Simulation summary

| crystal | symmetry | theory | remark | lead of the best antiparallel order over parallel spins by the RPA [meV per magnetic atom] |
|---|---|---|---|---|
| orthorhombic MnLiO2 | - | derived from the RPA on the spins' coupling (on r2SCAN+U's orbitals) | - | 90 |
| Zn4MnTe4Se | I-4 | derived from the RPA on the spins' coupling (on r2SCAN+U's orbitals) | too small to rank the orders | 0.9 |
| Mn2Fe3WP6O24 | R3, No. 146 | derived from the RPA on the spins' coupling (on r2SCAN+U's orbitals) | - | 14 |
| FeCo9O20 | P-1, No. 2 | derived from the RPA on the spins' coupling (on r2SCAN+U's orbitals) | - | 71 |
| OsInBa2O6 | Fm-3m, No. 225 | derived from the RPA on the spins' coupling (on r2SCAN+U's orbitals) | - | 24 |
| Fe7Li5O12 | C2, No. 5 | derived from the RPA on the spins' coupling (on r2SCAN+U's orbitals) | - | 43 |
| Cu2AgF6 | C2/m, No. 12 | derived from the RPA on the spins' coupling (on r2SCAN+U's orbitals) | - | 13 |